ThCo [Cmcm]
functional: a search for other structures (r2SCAN+rVV10, from learned potentials' guesses)
height above the crystal of the lowest other structure that a search finds: 35 meV per atom